DFT results

- Cu3AuPd2 (space group P4/mmm), (110) slab, slab thickness = 6.4 Å: HSE12s (remark: doubtful: it includes the strain energy of another functional's geometry) surface energy γ 1.2 J m⁻²
- Mn5V4Nb (space group P4/mmm), (101) slab, slab thickness = 8.5 Å: PBEsol surface energy γ 3.6 J m⁻²
- ZnFrAs (space group P63/mmc), Cd_Zn, 1/8 substitution: RS-DDH computed maximum bandgap in the neighbourhood of the Fermi energy 0.468 eV, computed ε(lowest unoccupied) − ε(highest occupied) 0.468 eV
- Nb6SnSe8 (space group P-3), S substituting for Se (6-fold site), 1 in 16: PBEsol (remark: doubtful: the average over energy may be far from the value at the Fermi level itself, and can even change the other way) mean density of states in a window of roughly ±0.4 eV centred on E_F 0.408 states/eV per atom
- copper indium sulfide (space group Pnma), (100) slab, slab thickness = 12.8 Å: SOGGA (remark: doubtful: it includes the strain energy of another functional's geometry) surface energy γ 0.5 J m⁻²
- Sn3Mg (space group I4/mmm), V_Sn^× (site 2 of 2), 32-atom cell, Mg-rich growth conditions: BEEF-vdW ΔE_f 0.3 eV
- InRh5Ta4 (space group P4/mmm): HSE06 mean density of states in a window of roughly ±0.2 eV centred on E_F 0.583 states/eV per atom
- Zr3Pt4Si4 (space group Immm), neutral B interstitial, 33-atom cell, from the pure elements: r2SCAN ΔE_f 2.3 eV
- TaIr (space group Pmma): r2SCAN+D3(BJ)+SOC mean density of states in a window of roughly ±0.4 eV centred on E_F 0.754 states/eV per atom
- rhombohedral BiAlO3 (space group R3c): vdW-DF3-opt1 computed maximum bandgap in the neighbourhood of the Fermi energy 2.862 eV, computed ε(lowest unoccupied) − ε(highest occupied) 2.862 eV
- YNi4As2 (space group P42/mnm), (001) surface, 3.7 Å film: r2SCAN mean density of states in a window of roughly ±0.2 eV centred on E_F 0.802 states/eV per atom
- CoUPbBaO6 (space group F-43m): HSE06 highest spin magnetic moment among all atomic sites 2.632 μ_B
- BiAuO2 (space group C2/m), Bi_Au^× (site 2 of 2), 32-atom cell, μ_i = μ_i(pure element): vdW-DF-cx (remark: doubtful: it includes the strain energy of another functional's geometry) ΔE_f 0.1 eV
- SnFr2I4, (100) film, ca. 9 Å thick, in the ordered crystal's own setting: PBEsol computed E_g (direct) 1.184 eV
- RhV3Hf2 (space group R-3m), Y_Hf, 1/8 substitution: r2SCAN a-axis lattice constant 5.155 Å, c-axis lattice parameter 12.79 Å, mean dopant–neighbour distance over the 16 closest atoms 3.101 Å, lattice volume change on a per-atom basis 1.484 %
- Ir2CaSiGe (space group P4/nmm), (100) slab, slab thickness = 6.2 Å: HSE06 computed E_gap 0.0 eV